First-principles data

BN (F-43m, cubic), substitutional bromine impurity at the nitrogen site (Br_N), μi = μi(pure element) for every species by HSE06 (remark: not checked against measurements) → defect formation energy with EF halfway between the VBM and CBM 12.26 eV, equilibrium charge state for a mid-gap Fermi level 2 e, defect formation energy of the +2 charge state for EF at the valence band edge 6.47 eV, defect formation energy of the +1 charge state for EF at the valence band edge 11.02 eV, defect formation energy of the 0 charge state for EF at the valence band edge 16.02 eV, defect formation energy of the -1 charge state for EF at the valence band edge 21.68 eV
2H-MoSe2 (P63/mmc, hexagonal), substitutional lithium impurity at the molybdenum site (Li_Mo), μi = μi(pure element) for every species by HSE06 (remark: a hybrid suits this metal reservoir poorly; not checked against measurements) → defect formation energy with EF halfway between the VBM and CBM 3.63 eV, equilibrium charge state for a mid-gap Fermi level -1 e, defect formation energy of the 0 charge state for EF at the valence band edge 4.10 eV, defect formation energy of the -1 charge state for EF at the valence band edge 4.34 eV, defect formation energy of the -2 charge state for EF at the valence band edge 5.21 eV
ordered AlSb0.75As0.25 (P-43m, cubic), iron interstitial defect (Fe_i), ordered compound, μi set to the pure elements by r²SCAN+rVV10 with HSE06 band edges (remark: a lower state may be missing; not checked against measurements) → defect formation energy with EF halfway between the VBM and CBM 1.73 eV, equilibrium charge state for a mid-gap Fermi level 1 e
tellurantimony (Sb2Te3), cobalt interstitial defect (Co_i), μi = μi(pure element) for every species by r²SCAN+rVV10 with HSE06 band edges (remark: an unsure finite-size correction; a lower state may be missing; not checked against measurements) → defect formation energy with EF halfway between the VBM and CBM 1.12 eV, equilibrium charge state for a mid-gap Fermi level 1 e
zinc blende GaP (F-43m, cubic), lithium interstitial defect (Li_i), μi = μi(pure element) for every species by r²SCAN with HSE06 band edges (remark: a lower state may be missing; not checked against measurements) → defect formation energy with EF halfway between the VBM and CBM -0.08 eV, equilibrium charge state for a mid-gap Fermi level 1 e
Al7BN8 (Cm, monoclinic), substitutional ruthenium impurity at the aluminum site (Ru_Al), at the 4b lattice site of an ordered alloy, with 4 nitrogen neighbours averaging 1.90 Å from the site, atoms exchanged with the pure elemental phases by rev-vdW-DF2 with HSE06 band edges (remark: not checked against measurements) → defect formation energy with EF halfway between the VBM and CBM 6.15 eV, equilibrium charge state for a mid-gap Fermi level 0.00 e
MgZnO2 (Pmc21), Li on Mg's site, an ordered alloy, with the pure elements as reservoirs by HSE06 (remark: a lower state may be missing; not checked against measurements) → defect formation energy with EF halfway between the VBM and CBM 2.98 eV, equilibrium charge state for a mid-gap Fermi level -1 e, defect formation energy of the +1 charge state for EF at the valence band edge 3.62 eV, defect formation energy of the 0 charge state for EF at the valence band edge 4.12 eV, defect formation energy of the -1 charge state for EF at the valence band edge 4.91 eV
tetragonal perovskite lead titanate, K dopant on a Ti site, with the pure elements as reservoirs by r²SCAN with HSE06 band edges (remark: not converged with the cell's size; not checked against measurements) → defect formation energy with EF halfway between the VBM and CBM 7.06 eV, equilibrium charge state for a mid-gap Fermi level -3 e
α-Ga2O3 (R-3c), Ce on Ga's site, with the pure elements as reservoirs by HSE06 (remark: a hybrid suits this metal reservoir poorly; not checked against measurements) → defect formation energy with EF halfway between the VBM and CBM -3.61 eV, equilibrium charge state for a mid-gap Fermi level 1 e, defect formation energy of the +2 charge state for EF at the valence band edge -6.12 eV, defect formation energy of the +1 charge state for EF at the valence band edge -5.92 eV, defect formation energy of the 0 charge state for EF at the valence band edge -2.48 eV
zinc-blende AlP (F-43m), Rh on Al's site, with the pure elements as reservoirs by r²SCAN with HSE06 band edges (remark: not checked against measurements) → defect formation energy with EF halfway between the VBM and CBM 2.34 eV, equilibrium charge state for a mid-gap Fermi level 0.00 e
ordered AlSb0.5As0.5 (P-4m2, tetragonal), lithium interstitial defect (Li_i), ordered compound, μi set to the pure elements by r²SCAN+rVV10 with HSE06 band edges (remark: a lower state may be missing; not checked against measurements) → defect formation energy with EF halfway between the VBM and CBM -0.63 eV, equilibrium charge state for a mid-gap Fermi level 1 e
ordered Ga0.75Al0.25P (P-43m, cubic), substitutional manganese impurity at the gallium site (Mn_Ga), ordered compound, μi set to the pure elements by r²SCAN with HSE06 band edges (remark: not checked against measurements) → defect formation energy with EF halfway between the VBM and CBM 0.51 eV, equilibrium charge state for a mid-gap Fermi level -1 e
ordered Mg0.125Zn0.875Se (F-43m, cubic), substitutional tantalum impurity at the zinc site (Ta_Zn), at the 4b lattice site of an ordered alloy, with 4 selenium neighbours averaging 2.47 Å from the site, atoms exchanged with the pure elemental phases by rev-vdW-DF2 with HSE06 band edges (remark: not checked against measurements) → defect formation energy with EF halfway between the VBM and CBM 2.57 eV, equilibrium charge state for a mid-gap Fermi level 1 e
ZrSiO4 (I41/amd, tetragonal), substitutional platinum impurity at the silicon site (Pt_Si), μi = μi(pure element) for every species by rev-vdW-DF2 with HSE06 band edges (remark: not checked against measurements) → defect formation energy with EF halfway between the VBM and CBM 10.67 eV, equilibrium charge state for a mid-gap Fermi level -1 e
ordered In0.25Al0.75As (P-43m, cubic), palladium interstitial defect (Pd_i), ordered compound, μi set to the pure elements by HSE06 (remark: a lower state may be missing; a hybrid suits this metal reservoir poorly; not checked against measurements) → defect formation energy with EF halfway between the VBM and CBM 0.37 eV, equilibrium charge state for a mid-gap Fermi level 0.00 e, defect formation energy of the +1 charge state for EF at the valence band edge 0.29 eV, defect formation energy of the 0 charge state for EF at the valence band edge 0.37 eV
tetragonal BaTiO3 (P4mm, tetragonal), substitutional niobium impurity at the barium site (Nb_Ba), μi = μi(pure element) for every species by r²SCAN with HSE06 band edges (remark: the perfect host is probably unstable at 0 K; not checked against measurements) → defect formation energy with EF halfway between the VBM and CBM 0.53 eV, equilibrium charge state for a mid-gap Fermi level 3 e
Si2CN4 (Aea2, orthorhombic), substitutional platinum impurity at the carbon site (Pt_C), μi = μi(pure element) for every species by rev-vdW-DF2 with HSE06 band edges (remark: not converged with the cell's size; not checked against measurements) → defect formation energy with EF halfway between the VBM and CBM 4.62 eV, equilibrium charge state for a mid-gap Fermi level 0.00 e
ordered ZnSe0.25S0.75 (P-43m, cubic), chromium interstitial defect (Cr_i), ordered compound, μi set to the pure elements by r²SCAN with HSE06 band edges (remark: a lower state may be missing; not checked against measurements) → defect formation energy with EF halfway between the VBM and CBM 1.87 eV, equilibrium charge state for a mid-gap Fermi level 1 e
rhombohedral YOF, substitutional selenium impurity at the fluorine site (Se_F), μi = μi(pure element) for every species by r²SCAN with HSE06 band edges (remark: not checked against measurements) → defect formation energy with EF halfway between the VBM and CBM 7.89 eV, equilibrium charge state for a mid-gap Fermi level -1 e
In3AlAs4 (P-43m), interstitial Ar, an ordered alloy, with the pure elements as reservoirs by r²SCAN+rVV10 with HSE06 band edges (remark: a lower state may be missing; not checked against measurements) → defect formation energy with EF halfway between the VBM and CBM 3.28 eV, equilibrium charge state for a mid-gap Fermi level 0.00 e
ordered Hf0.5Zr0.5O2 (P-1, triclinic), substitutional silver impurity at the zirconium site (Ag_Zr), ordered compound, μi set to the pure elements by r²SCAN with HSE06 band edges (remark: not checked against measurements) → defect formation energy with EF halfway between the VBM and CBM 11.26 eV, equilibrium charge state for a mid-gap Fermi level -2 e
LiNbO3-type LiTaO3, substitutional bromine impurity at the oxygen site (Br_O), μi = μi(pure element) for every species by HSE06 (remark: not checked against measurements) → defect formation energy with EF halfway between the VBM and CBM 3.83 eV, equilibrium charge state for a mid-gap Fermi level 1 e, defect formation energy of the +3 charge state for EF at the valence band edge -1.83 eV, defect formation energy of the +1 charge state for EF at the valence band edge 1.12 eV, defect formation energy of the 0 charge state for EF at the valence band edge 6.30 eV
rhombohedral LaAlO3 (R-3c, rhombohedral), iron interstitial defect (Fe_i), μi = μi(pure element) for every species by rev-vdW-DF2 with HSE06 band edges (remark: a lower state may be missing; not checked against measurements) → defect formation energy with EF halfway between the VBM and CBM 4.98 eV, equilibrium charge state for a mid-gap Fermi level 1 e
Ga7AlAs8 (F-43m), Be on Ga's site, an ordered alloy, on the 4a site with 4 As neighbours at a mean 2.46 Å, with the pure elements as reservoirs by rev-vdW-DF2 with HSE06 band edges (remark: not checked against measurements) → defect formation energy with EF halfway between the VBM and CBM 0.04 eV, equilibrium charge state for a mid-gap Fermi level -1 e